First-principles data

CsNpBr6 (R-3m) by r²SCAN+rVV10 => ab-plane effective electron mass 4.0 m₀, effective mass of electrons along the crystallographic c axis 2.9 m₀
CrZrNbO6 (P4_2nm, #102) by r²SCAN+U => bulk-to-shear modulus ratio 2.13, speed of longitudinal sound waves 8.18 km s⁻¹, shear sound velocity 4.39 km s⁻¹, Debye velocity 4.91 km s⁻¹, θ_Debye 647 K, κph,min 1.9 W/m-K
ternary skutterudite Ge3Ir2Se3 (R-3) by DFT (r2SCAN) => shortest Ge–Ir distance 2.39 angstrom, shortest Ir–Se distance 2.51 angstrom
BaNi2Sb2 (I4/mmm, #139) by DFT (r2SCAN) => shortest Ni–Sb distance 2.53 angstrom, shortest Ba–Sb distance 3.60 angstrom